| compound | system | method | remark | result |
|---|---|---|---|---|
| gas-phase reaction Ga(NH2)3 → Ga(NH2)2 + NH2 | - | PBE0-D3(BJ) | - | Ga-N bond distance to the departing ligand in the reactant complex 1.816 Å; Σ(Wiberg-Mayer bond orders) to the leaving ligand 0.95; relaxed bond stiffness (inverse compliance) of the bond being cleaved 310 N/m; net Bader charge on the leaving group in the reactant -0.56 e; vertical electronic dissociation energy (unrelaxed fragments) 383 kJ mol⁻¹ |
| β-silicon nitride | Pd_Si center, minimum-energy configuration at every charge state | DFT-HSE06 | the supercell may bias an open shell's anisotropy; not checked against measurements | sensitivity of the defect formation energy to biaxial tensile strain in the (001) plane, charge state -2, electron chemical potential at the VBM -245 meV/%; lowest slope of formation energy vs. tensile strain among defect orientations, uniaxial stress along [100], charge -2, Fermi level at the valence band maximum -111 meV/%; formation energy change per unit tensile strain under [100] uniaxial stress, highest value over orientations, q = -2, EF at the valence band maximum -12 meV/% |